PBE+D3(BJ) predicts that AsBP₂Sb₂ in Cm has a mean B-site bond distance (CN = 4) of 2.019 Å. DFT-LDA predicts that Al₂As₄BIn in Pm has a mean B-site bond distance (CN = 4) of 2.157 Å. GGA-PBE gives In4BSb5 in Cm a mean B-site bond distance (CN = 4) of 2.425 Å.